Calculated properties

An N atom (in a molecule with no bond to the surface; bonded to 2 C and Hf; one of 3 alike) of intact adsorbed HfCp(NMe2)3 on α-cristobalite SiO2(101) with 2.4 OSiMe3 and 2.4 OH per nm² (coverage 0.61 per nm²) was studied in r²SCAN+rVV10 (remark: one of several forms of this termination), where its smallest bonded N–C distance equals 1.45 Å, its distance from N to its farthest bonded C neighbor equals 1.46 Å, its N-Hf bond distance equals 2.07 Å and its vertical distance above the highest heavy atom of the adsorbate-free surface equals 3.0 Å.
Within DFT (r2SCAN), a P vacancy with added F near the interface of Al₂O₃ on In-terminated InP(001) (2.0 Å into the InP from interface 1, the upper cation-terminated (001) face of InP against Al2O3) (remark: one site in one model; not checked against measurements) is found to have an energy required to remove the F atom to a free neutral atom at fixed defect charge +2 of 5.71 eV.
Y on La's site next to interstitial O in hexagonal La2O3 [P-3m1] (in its lowest form at each charge) was studied in DD-r²SCAN (remark: not checked against measurements), where its transition level ε(2+/0) measured from the VBM equals 1.40 eV, its d(E_T − E_V)/dp, +2/0 level equals -26 meV/GPa and its pressure coefficient of the depth of the (+2/0) charge transition level below the conduction band edge equals 29 meV/GPa.
Within RPBE//rev-vdW-DF2, the reaction Co(CO)3(NO)* → Co(CO)2(NO)* + CO* on Al/Co-terminated CoAl(110) precovered with 17.6 Co per nm² (0.91 nm² cell) (remark: may include the slab's own magnetism; only an estimate, as no saddle converged; the clean surface's value is doubtful; further bonds break past the saddle) is found to have a transition-state energy relative to that on the clean surface, both referenced to the gas phase of 0.32 eV.
a free-standing (101) slab of tetragonal (P42/nmc) ZrO₂ with 6 cation layers (indexed on a 3.6 × 3.6 × 5.2 Å cell, with 2 H2O taken up on each face, doped with 1 Al for Zr and 1 interstitial H per 45 Å² cell, dopants in the outermost cation layer) was studied in LDA on r²SCAN+rVV10 geometries (remark: not checked against measurements), where its E_sol (from α-Al2O3 and H₂O, releasing m-ZrO₂) equals -0.943 eV per Al.
LiNbO3 [R3c] (LiNbO3-type structure, in biaxial tension in (11-20), equal strains in the plane, free along its normal) was studied in DFT (r2SCAN) (remark: on a k-mesh that may miss the band edges), where its theoretical E_g at 0% in-plane biaxial strain equals 4.00 eV, its theoretical E_g at 0.8% in-plane biaxial strain equals 3.98 eV, its theoretical E_g at 2% in-plane biaxial strain equals 3.92 eV, its theoretical E_g at 4% in-plane biaxial strain equals 3.84 eV and its theoretical E_g at 6% in-plane biaxial strain equals 3.80 eV.
atomic Cl on the Al-terminated γ-TiAl(110) surface (indices of the four-atom cell, 1.5 Cl atoms/nm², most stable site) was studied in rev-vdW-DF2 (remark: this method missed its lab check on pure metals), where its binding energy of Cl with respect to gaseous HCl less half a H₂ molecule, negative if exothermic equals -1.38 eV.
Within PBEsol (partly with r²SCAN force constants) + T-matrix and Boltzmann transport, Ag on Ga's site in ZnInGaO4 [R3m] (ordered model, neutral, 1e20 defects/cm³, averaged over directions) (remark: the same calculation in r2SCAN missed its lab check; the real, disordered material conducts heat much less well) is found to have a phonon thermal conductivity k_ph at 300 K for a Casimir length of 20 nm of 4.63 W m⁻¹ K⁻¹, a phonon thermal conductivity k_ph at 300 K for a Casimir length of 100 nm of 7.65 W m⁻¹ K⁻¹ and a phonon thermal conductivity k_ph at 300 K for a Casimir length of 1000 nm of 12.7 W m⁻¹ K⁻¹.